With derived from G₀W₀@r2SCAN, we obtain for ordered Ta0.5Nb0.5TeI (space group Cm, #8) (gap: G0W0, wavelength: 1064, thickness: 500) a computed G₀W₀ quasiparticle band gap of 0.87 eV. Calculations on ScP5 (space group P21/m, #11) with derived from G₀W₀@r2SCAN yield a computed G₀W₀ quasiparticle band gap of 0.71 eV.